Crystal, Symmetry, Case, Functional, Remark, Result
WIr, -, "(110) film, about 8 Å thick ({100} on the underlying cubic axes), with Co for the outermost Ir", HSE12, -, theoretical band gap 0.00 eV
Ba₂CuO₄, I4/mmm, "neutral hydrogen interstitial, relative to the pure elements, supercell of 35 atoms", GGA-PBEsol, -, formation energy -1.49 eV
V6Mo2Mn, C2/m, "(010) surface, 8.5 Å film", MS-B86bl, -, work function 4.71 eV
spinel cadmium indium oxide, -, "zinc-for-indium substitution, 1/16 substitution", r²SCAN, -, theoretical widest gap near the Fermi level 1.249 eV; theoretical gap between filled and empty levels 0.000 eV
silver thioaluminate, P3m1, "bismuth-for-silver substitution, 1/9 substitution", PBEsol+SOC, -, net spin moment of the cell 0.001 μB; largest spin moment on one atom 0.000 μB
CoGa2, P4/mmm, -, DFT-LDA, doubtful: it includes the strain energy of another functional's geometry, formation energy -0.31 eV/atom
CuZn₃Ga, Cmcm, "(100)-oriented surface, film 4.3 angstroms in thickness", r2SCAN+D3(BJ)-ATM, doubtful: it includes the strain energy of another functional's geometry, surface energy 1.10 J/m2
Cd₄O₂TeSe, I4̄, -, r²SCAN, -, density 6.251 g/cm³; mean distance to the nearest neighbour 2.355 Å; lattice constant a 5.732 Å; lattice constant c 11.13 Å; mean distance from Se to its 4 nearest neighbours 2.692 Å; mean distance from Te to its 4 nearest neighbours 2.804 Å